[PET-OMAD-S (machine-learned potential)] In₂PAs [P-4m2], uniaxially strained by +4.5% along [001]: average volume per atom = 27.1 A^3/atom
[DFT-LDA] Fe3NiC [Pm-3m]: magnetic moment = 1.16 μB per atom
[DFT (PBEsol)] soda niter (NaNO₃), uniaxially strained by -1% along [11-20]: computed band gap = 2.99 eV
[MACE-MPA-0 (machine-learned potential)] scandium bismuth aluminum oxide (ScBiAl₂O₆) [I-42m]: average volume per atom = 10.4 A^3/atom